With DFT (r2SCAN), we obtain for Cd4SSe2Te [P3m1] (-1.5% biaxial strain in the (0001) plane) an a-axis length of 4.305 Å, a lattice parameter c of 14.46 Å, a mass density of 5.488 g/cc, a ⟨d_NN⟩ of 2.629 Å, a minimum first-shell distance around Se of 2.648 Å and a maximum distance from Se to its first-shell neighbors of 2.660 Å.
With WC, we obtain for an atomically thin sheet of Sn2SSe a theoretical E_gap of 1.0 eV.
With MACE-MPA-0 (machine-learned potential), we obtain for CoZnTe2 [R3m, No. 160] (uniaxially strained by +1.5% along [1-100]) a volume per atom of 27 Å³ per atom.
Calculations on WReSe4 [P-6m2, No. 187] with vdW-DF-cx yield a density of states N(E) averaged over approximately E_F ± 0.2 eV of 0.575 states/eV per atom.
With r2SCAN0, we obtain for CaMg2Bi2 [P-3m1, No. 164] (uniaxially strained by -0.5% along [1-100]) a theoretical E_g^dir of 2.113 eV.
Calculations on LiPb [P4/mmm, No. 123] with DFT (r2SCAN) yield a density of states N(E) averaged over approximately E_F ± 0.2 eV of 0.335 states/eV per atom, an average Fermi velocity of 14.12 10⁵ m/s, a G_VRH of 13.70 GPa, a VRH Young's modulus of 36.41 GPa, a C44 of 16.50 GPa and a polycrystalline Poisson's ratio ν (Hill average) of 0.329.
Calculations on antifluorite K2Te (ε_biax = -1% in the (110) plane) with PBE0@PBE yield a theoretical E_g^dir of 3.599 eV.
Calculations on MgZnCl4 [I4_1/amd, No. 141] with PET-MAD-S 1.6 (machine-learned potential) (remark: without LO-TO splitting) yield a top zone-centre optical mode of 277 cm⁻¹.
With DFT-PBEsol, we obtain for GeHf2O6 [C222] a theoretical E_g^dir of 4.568 eV.
Calculations on B2 ScRu [Pm-3m] (-1.5% uniaxial strain along [110]) with DFT-PBEsol yield a density of states N(E) averaged over approximately E_F ± 0.2 eV of 0.894 states/eV per atom, an average Fermi velocity of 5.295 10⁵ m/s, a strain-induced change in total energy of 1.744 meV atom⁻¹ and a stress along the uniaxial loading direction (positive for tension) of -2.278 GPa.
With DFT-PBE, we obtain for AuGaGeSe4 [I-4, No. 82] (+6.75% [001]/[100] shear strain) a strain-induced change in total energy of 8.720 meV atom⁻¹ and a stress in shear of 1.609 GPa.
With EAM (force field), we obtain for Fe5Ni [Cmmm, No. 65] (uniaxially strained by -1% along [100]) a volume per atom of 12 Å³ per atom.
Calculations on Ir3O8 [Cmmm] with DFT-PBE yield a formation energy from the elements of -0.4 eV per atom.
With hybrid DFT (HSE06), we obtain for SnSi4C5 [I-4m2, No. 119] (+1.8% [100]/[001] shear strain) a theoretical E_g^dir of 2.083 eV.
Calculations on B20 CoGe [P213] (at 6 GPa) with PET-MAD-S 1.6 (machine-learned potential) yield a softest optical mode frequency at q = 0 (negative if unstable) of 148.6 cm⁻¹.
Calculations on InSbSTe2 [R3m, No. 160] with SevenNet-0+D3(BJ) (machine-learned potential) yield a G_VRH of 7.49 GPa, a VRH Young's modulus of 21.22 GPa, a C11 of 59.64 GPa, a C12 of 39.81 GPa, a C13 of 32.31 GPa and a C33 of 55.09 GPa.